## hydroxylated (001) face of anatase-phase TiO₂ bearing 4.7 terminal OH groups per square nanometer, C atom (in C4H12N, which has no bond to the surface; bonded to 2 H, N and C) of reacted BuNH2 (turned into C4H12N (with H from the slab, with no bond to the surface)), 0.78 nm⁻² coverage
r2SCAN ΔSCF on r2SCAN+rVV10 geometries results
remark: not checked against measurements; the real surface's full reconstruction is left out; other products may be lower
core-level C 1s binding-energy shift (relative to C bonded to 2 H, N and C in gaseous BuNH2): 0.94 eV
initial-state part of the C 1s shift (relative to C bonded to 2 H, N and C in gaseous BuNH2): 2.06 eV
final-state (screening) part of the C 1s shift (relative to C bonded to 2 H, N and C in gaseous BuNH2): -1.12 eV

## La₂O₃ (P-3m1), A-type structure
GGA-PBEsol results
a-axis lattice constant: 3.904 Å
cell length c: 6.038 Å
experiment: a = 3.938, c = 6.136 Å (hexagonal)

## Mo(CO)₆ on a β-Si₃N₄(0001) substrate with OH and NH areal densities of 6.0 and 6.0 nm⁻², respectively, not dissociated, surface concentration 0.67E14 cm-2
RPBE-D3//r2SCAN+rVV10 results
remark: not checked against measurements; the surface is metastable, as it has a lower form
E_ad (negative values indicate attraction to the surface): -0.54 eV

## NiLaSi₂ (Cmcm), r2SCAN-relaxed structure, c < a < b
HSE06 + Boltzmann transport with a constant mean free path results
remark: not checked against measurements
transverse Lorentz-force magnetoresistance Δρ/ρ (mean over three axes, B × MFP = 100 T nm): 2.1 %
transverse Lorentz-force magnetoresistance Δρ/ρ (mean over three axes, B × MFP = 1000 T nm): 41 %
orbital LMR at B × MFP = 100 T nm (mean of three axes): 0.90 %
orbital LMR at B × MFP = 1000 T nm (mean of three axes): 16 %

## gas-phase dissociative ionization e⁻ + Hguan → CH3CHNHC(N(CH3)2)NCH(CH3)2 + CH3⁺ + 2 e⁻, parent molecule: N,N'-diisopropyl-N'',N''-dimethylguanidine
B2GP-PLYP-D3(BJ)//ωB97X-D3(BJ) results
remark: this method's mean absolute error is over its lab check's limit
E_th (thermochemical, 0 K): 13.18 eV

## transition state of the gas-phase protolysis MoO2Cl2 + (CH3)2NNH2 → MoO2(CH3N(CH3)NH)Cl + HCl, on the S = 0 spin surface
ωB97X-D3(BJ) results
r_H–Cl (forming bond): 1.61 Å
MBO(H···Cl) for the bond being formed: 0.52

## B20 CoSi(110)-Si surface, clean and flat, termination whose next layer down is (Si) at a depth of 0.39 Å, minimal surface unit cell
r2SCAN + Boltzmann transport results
remark: this method missed its lab check on pure metals; leaves out conduction by topological surface states
surface diffuseness 1 − p (0 = fully specular): 0.134
current-direction-averaged slope of film resistivity versus inverse thickness per surface, thick-film limit: 28.60 μΩ cm nm
surface-scattering contribution to the resistivity–thickness product per surface, thick-film limit, current along [001]: 32.94 μΩ cm nm
surface-scattering contribution to the resistivity–thickness product per surface, thick-film limit, current along [1-10]: 24.25 μΩ cm nm
diffuse fraction (1 − p) for the unrelaxed atomic positions, 0 for mirror-like reflection: 0.117
(ρ − ρ_bulk)·d per surface of a thick film in the fully diffuse limit: 213.03 μΩ cm nm

## amorphous In-Ga oxide (In:Ga = 1:2), Ga atom (bonded to 4 O; 3.04 Å from the defect) at an O vacancy holding two H (charge +2; as one H on metal and a hydroxyl; the missing O was bonded to 4 Ga; nearest metals Ga at 1.8 Å, Ga at 2.0 Å, Ga at 2.2 Å, Ga at 2.2 Å and Ga at 3.3 Å)
HSE06 on r2SCAN geometries results
remark: such values missed their lab check; a learned potential made the glass
C_Q(⁷¹Ga): 11.9 MHz

## a single Co adatom on one layer of pseudomorphic Cu on Ru(0001)
transition-state theory on RPBE with r2SCAN+rVV10's prefactor results
remark: not checked against measurements; the added element's arrangement is assumed; the prefactor is assumed, and may be tenfold off
exchange rate per path with a surface atom at 25 °C: 120000 s⁻¹
exchange rate per path with a surface atom at 100 °C: 3.5e+06 s⁻¹
exchange rate per path with a surface atom at 250 °C: 1.7e+08 s⁻¹
exchange rate per path with a surface atom at 400 °C: 1.4e+09 s⁻¹

## bare W(110), reaction [C4H9O3P]H* + MoO2Cl2 → [C4H9O3P]MoOCl2(OH)* at a full inhibitor layer of butylphosphonic acid (bound by BuPO3H2 → PC4H10O3* + ½ H2; 5.4 per nm²), less one molecule per cell,, 1.48 nm² cell, gas at 10 Pa
transition-state theory on optB88-vdW//r2SCAN+rVV10 results
remark: not checked against measurements; from a constrained structure, not a true saddle; its electronic state is in doubt; other bonds change too; the adsorbed precursor is ionized, so this holds only at about one per cell; the reference layer relaxed to a lower form; the top may be a constrained point on the way into the layer; with estimated vibrations
lg(r_net / s⁻¹) per site, competing pathways excluded, T = 250 °C: 4.2
lg(r_net / s⁻¹) per site, competing pathways excluded, T = 400 °C: 3.2
lg(r_net / s⁻¹) per site, competing pathways excluded, T = 550 °C: 0.1

## the reactant complex of the gas-phase oxidative addition Co(CO)3 + Si2H6 → Co(SiH3)2(CO)3, doublet
PW6B95-D3(BJ)//ωB97X-D3(BJ) results
remark: not checked against measurements
relative enthalpy at 298 K (vs. separated reactants): -49.9 kJ/mol

## hydroxyl-covered (0001) face of alpha-Al₂O₃ bearing 15.3 bridged OH groups per square nanometre, surface O atom (bonded to H and Al, and to W of the adsorbate; donating 2 H bonds to O; 0.3 Å above the adsorbate-free surface's top heavy atom) beside intact adsorbed WOF4, 0.73 nm⁻² coverage
r2SCAN ΔSCF on r2SCAN+rVV10 geometries results
remark: its lab check passed, but had no case like this
O 1s core-level binding energy (CLBE, from the surface's pre-adsorption vacuum level, aligned to one measured peak): 536.06 eV
XPS chemical shift of O 1s from the substrate component: 1.82 eV
initial-state contribution to the O 1s core-level shift relative to the substrate peak: 1.56 eV
O 1s core-level shift from the substrate line (final-state part only): 0.26 eV

## C11b MoSi₂(110)/N/C11b MoSi₂(110) junction with 11.3 N atoms/nm², stack given from the bottom upwards, close-packed rows aligned
r²SCAN results
remark: an idealized interface; a lower structure may exist
Bader charge of interlayer N, averaged over atoms: -2.11 e
nearest-neighbour N–Si spacing (minimum): 1.69 Å
nearest-neighbour N–Mo spacing (minimum): 2.02 Å

## OH⁻ formation from gaseous SnO(OH) by electron-induced ion-pair dissociation, leaving SnO⁺
ωB97M-V//ωB97X-D3(BJ) results
remark: not checked against measurements
E_th (thermochemical, 0 K): 9.74 eV

## GaN, W on the Ga site (W_Ga), μ_tot(q = +2) = 1 μB, μ_tot(q = +1) = 2 μB
r²SCAN results
remark: such values missed their lab check
energy released on relaxing charge state +2 from the equilibrium geometry of charge state +1 to its own: 0.58 eV
Huang–Rhys factor S for relaxation in charge state +2 from the geometry of charge state +1: 10
effective harmonic phonon energy of the q = +2 potential energy curve in the +2/+1 configuration coordinate diagram: 51 meV
energy released on relaxing charge state +1 from the equilibrium geometry of charge state +2 to its own: 0.57 eV
Huang–Rhys factor S for relaxation in charge state +1 from the geometry of charge state +2: 10
effective harmonic phonon energy of the q = +1 potential energy curve in the +2/+1 configuration coordinate diagram: 49 meV

## gaseous OsCp2, name: bis(cyclopentadienyl)osmium
binary-encounter-Bethe (BEB) theory on Hartree-Fock orbitals with an ωB97M-V threshold results
remark: not checked against measurements; Hartree-Fock's electronic state may differ from DFT's
total electron-impact ionization cross section at 50 eV: 28.1 Å²
total electron-impact ionization cross section at 70 eV: 29.3 Å²
total electron-impact ionization cross section at 100 eV: 28.2 Å²
total electron-impact ionization cross section at 200 eV: 22.2 Å²
total electron-impact ionization cross section at 500 eV: 13.0 Å²
total electron-impact ionization cross section at 1000 eV: 7.86 Å²

## 4H-SiC (P63mc), Pd on Si's site, on the 2b site with 4 C neighbours at a mean 1.89 Å
HSE results
spectral width of the emission at T = 300 K (e⁻ capture, initial q = 0): 0.38 eV

## gas-phase reaction Al(N(CH3)2)2Cl → Al(N(CH3)2)(CH3N)Cl + CH3
r2SCAN+rVV10//PBE0-D3(BJ) results
remark: not checked against measurements
molar reaction enthalpy at 298 K: 329.1 kJ/mol

## isolated slab with 8 metal-atom layers built from bulk ferroelectric Pca21 Hf₀.₅Zr₀.₅O₂ in the (011) orientation, polar along c, Hf and Zr ordered in alternate layers, after adsorption of 2 H₂O on each face of the 37 Å² cell
r2SCAN+rVV10 results
remark: not checked against measurements; it may have no barrier to the lower form; only metastable
CN_eff (cation layer 1 from the polarization's positive face): 6.3
CN_eff (cation layer 2 from the polarization's positive face): 6.9
CN_eff (cation layer 3 from the polarization's positive face): 6.3
CN_eff (cation layer 4 from the polarization's positive face): 6.5
CN_eff (cation layer 5 from the polarization's positive face): 6.3
CN_eff (cation layer 6 from the polarization's positive face): 6.7

## Si(111) terminated with one H per outermost Si atom, etch step F2(g) → F (on a further Si) + F (on the site's own Si), with the surface's Si-Si (the named bond) and Si-Si parted (the first reaction of F2 near the Si-Si back bond of (*Si)2SiF2; once the site has reacted with 1 HF), surface unit cell of 1.15 nm²
r2SCAN+rVV10 results
remark: not checked against measurements
adsorption energy of the reactant in the initial state, negative when bound: -0.11 eV
reaction energy from the separated reactants to the product: -6.14 eV

## GaEt3 adsorbed on Si0.5Ge0.5(100), with OH on each dimer's Si and H on its Ge, on alternate sides of the row, coverage 0.82 per nm², intact
r2SCAN+rVV10 results
remark: one random arrangement of the alloy
Q_Bader(adsorbate), net: -0.03 e
vacuum level shift upon adsorption: 0.33 eV

## gaseous IrI3, name: iridium triiodide
B2GP-PLYP-D3(BJ)//ωB97X-D3(BJ) results
remark: not checked against measurements; a ground state's spin is unsure; spin-contaminated; probably a little low, as the bonds to iodine come out too short
vertical electron affinity (VEA): 2.50 eV

## cleavage of the Si–Si bond in the Si cluster model SiH₂(OH)-SiH₃ by HF in water, 3 extra explicit H2O, [etchant] = 1 M, associative pathway
r2SCAN-D4/SMD//B3LYP-D4 results
remark: this method missed its lab check
Gibbs free energy barrier at 25 °C (largest rise from the reactants or any preceding minimum): 77.9 kJ/mol
common logarithm of the transition-state theory (TST) rate per bond per second in 1 molar etchant at 25 °C: -0.8

## amorphous ternary oxide containing indium and gallium in a mole ratio of 1 to 1, O atom (neighbours Ga at 1.88 Å (which has 4 O), Ga at 2.05 Å (5 O), In at 2.27 Å (6 O), In at 2.44 Å (6 O); 3.56 Å from the defect) at interstitial H (charge -1; as H on metal; nearest metals In at 1.9 Å, In at 2.0 Å, Ga at 2.6 Å, In at 2.9 Å and Ga at 3.4 Å)
r²SCAN results
remark: not checked against measurements; a learned potential made the glass; usually not the lowest form at this charge; includes a lasting rearrangement of the glass; without the cell's charged background, about 0.2 eV higher per unit of positive charge; with the core hole its sign may differ
initial-state O 1s core-level shift (CLS) from the mean O binding energy in the defect-free film: 0.27 eV
change in the atom's initial-state O 1s binding energy on introducing the defect: 0.50 eV

## Gd-Ta co-doped m-Hf₀.₅Zr₀.₅O₂ (P21/c), 3.12 cat% Gd and 3.12 cat% Ta, relaxed lattice parameters and positions (zero stress), one Hf₁₅Zr₁₅GdTaO₆₄ SQS, no configurational averaging
r2SCAN+rVV10 results
lattice parameter β of the monoclinic cell: 99.1 degrees
V per cation: 34.73 Å³

## amorphous SiO₂ surface with an OH density of 4.1 nm⁻², (cyclopentadienyl)tris(dimethylamido)hafnium adsorbed on a full inhibitor layer of pivalic acid (bound by tBuCOOH + OH* → C5H9O2* + H2O; 2.8 per nm²), less one molecule per cell,, 1.45 nm² surface unit cell
transition-state theory on r2SCAN+rVV10 results
remark: not checked against measurements; one patch of a glass that a learned potential made; the slab has a lower form; with estimated vibrations
Arrhenius activation energy for molecular desorption (250 °C): 0.90 eV
log10 of the prefactor of molecular desorption in s⁻¹ at 250 °C: 19.1
log10 of the molecular desorption rate constant in s⁻¹ at 150 °C: 8.4
log10 of the molecular desorption rate constant in s⁻¹ at 250 °C: 10.5
log10 of the molecular desorption rate constant in s⁻¹ at 350 °C: 11.8

## O vacancy at the 180° domain wall on (110) in polar orthorhombic (Pca2₁) Hf₀.₅Zr₀.₅O₂, with the tetragonal pattern reversed and the polar layers in register, cations ordered in planes that alternate along c, charge +2, defect at (0.25, 0.75, 0.25) of the non-polar parent's cell, 3-fold O site, one defect per 74 Å² of wall
PBEsol on r2SCAN+rVV10 geometries results
remark: not checked against measurements; uncorrected for its images' field, which can attract the wall
domain-wall binding energy of the defect (positive = bound): 0.766 eV
abs(E_domain 1 − E_domain 2) of the defect: 0.000 eV

## h-BN-like AlN with 16.7% Lu substitution on the cation sublattice, layers constrained to be planar, film constrained in plane to the (0001) net of the wurtzite phase, equibiaxial strain -3%, alloy modeled by one Al₄₀Lu₈N₄₈ SQS
GGA-PBEsol results
remark: not checked against measurements
energy difference from the wurtzite film, E − E_film(wurtzite): 578.1 meV per formula unit

## calcium interstitial in hydrogenated silicon nitride glass (SiN:H), 20 at.% hydrogen, charge: 0, configurational average over supercells
r²SCAN results
remark: the glass is a bond-switching model
Bader atomic charge of Ca at the TS of the hop: 1.59 e
net spin moment at the migration saddle point: 0 Bohr magnetons
shortest interatomic distance to Ca at the migration transition state: 2.12 Å
strain energy of the glass at the transition state of migration: 6.23 eV

## short-circuited Mo(110)/Hf₀.₅Zr₀.₅O₂(001)/Mo(110) capacitor with a polar Pca2_1 film, 8 cation planes thick, ordered alloy, bcc Mo strained to fit the film, abrupt single-domain model, polarization counted from cubic fluorite, with 1 O added for each outermost cation at its top interface, polarized toward the top interface, planes counted from the interface that the polarization points away from
r2SCAN+rVV10 results
remark: not checked against measurements
layer-averaged cation Bader charge (cation layer 7): 2.66 e
layer-averaged cation Bader charge (cation layer 8): 2.59 e

## GaAs, Au on the Ga site (Au_Ga)
DD-RSH-CAM results
remark: may be too deep
zero-phonon line (ZPL) for hole capture at q = -2: 0.85 eV
Franck-Condon shift d_FC for capture of a hole by a center of charge -2: 0.13 eV
average phonon energy for hole capture in charge state -2: 24 meV
Huang–Rhys factor (lower bound) for hole capture in the -2 charge state: 5.5
classical hole capture barrier (q = -2): 0.95 eV
PL band maximum ħω_max for radiative capture of a VBM hole in charge state -2: 0.71 eV

## TiAl₂ (Cmmm), Ti on the Al site (Ti_Al), Al 2b site, a < b
PBEsol + dilute-defect thermodynamics results
remark: not checked against measurements; it's magnetic in only some functionals
effective defect formation energy in the stoichiometric compound at low temperature: 1.10 eV